Computed values

Within PBE, a neutral vacant Si site (Va_Si) (site 1 of 3) in monoclinic Ge3Si3N8 (Cc) (28-atom simulation cell, with respect to the elemental phases) is found to have a defect formation enthalpy ΔH_f of 11.17 eV.